Calculations on isolated Si adatom on an unsupported 1T-SnS₂ monolayer with r²SCAN+rVV10 (remark: depends on the cell's size; the same atoms are lower as another defect; not checked against measurements) yield a binding energy of the free neutral atom to the sheet (positive if bound) of 2.93 eV. Calculations on interstitial Cu inside the layer in free-standing monolayer 1T-PtSe2 with rev-vdW-DF2 (remark: the same atoms are lower as another defect; not checked against measurements) yield a binding energy of the free neutral atom to the sheet (positive if bound) of 1.52 eV.